| Crystal | Space group | Case | Method | Remark | Highest-frequency Γ mode without LO–TO splitting [cm-1] |
|---|---|---|---|---|---|
| BaCuZn2 | R-3m | - | PBEsol | without LO-TO splitting | 198 |
| orthorhombic Cs<sub>2</sub>TlCl<sub>3</sub> | Immm | -1.5% (001) biaxial strain | HSE06 | without LO-TO splitting | 127 |
| rhombohedral ordered ScTe<sub>0.5</sub>S<sub>0.5</sub> | R3m | - | PET-MAD-S 1.6 (machine-learned potential) | without LO-TO splitting | 319 |
| ScSbSe | P4/nmm | - | MACE-MPA-0 (machine-learned potential) | without LO-TO splitting | 208 |